First-principles data

Within DFT (PBE), La3Pd2 (R-3) is found to have an electronic density of states near the Fermi level (within about 0.4 eV) of 1.086 states/eV per atom.
Within HSE06@PBE, SnSi₅ (Cm, no. 8) is found to have a computed maximum gap around the Fermi energy of 0.847 eV and a computed occupied-unoccupied gap of 0.847 eV.